Computed values

Compound; System; Method; Remark; E_act vs. separately adsorbed reactants [eV]
elementary step CH3CO* + O* → CH2CO* + OH* on Mo(110); -; RPBE//rev-vdW-DF2; -; 1.52
Al(CH3)3F* + RhF5* → Al(CH3)2F* + Rh(CH3)F5* on Rh(111); -; rev-vdW-DF2; "this method missed its lab check; a bond is so stretched that an adsorbate may be little more than its pieces; a pose with a barely broken bond is lower; only an estimate, as no saddle converged; further bonds break past the saddle"; 0.50
reaction Ru(EtCp)2* + O* → Ru(EtCp)* + cyclo[C(CH2CH3)(O)CHCHCHCH]* on Ru(0001) precovered with 5.0 O per nm²; in-plane cell area 1.59 nm²; rev-vdW-DF2; "this method missed its lab check on clean surfaces' barriers; DFT didn't follow the whole path"; 2.19
the reaction acac* + H2O2* → Hacac* + OOH* on Ir(111); Hacac: acetylacetone (enol), acac: acetylacetonate; RPBE//rev-vdW-DF2; "a lower minimum lies just before the saddle; the top lies below the separated reactants or products"; 0.10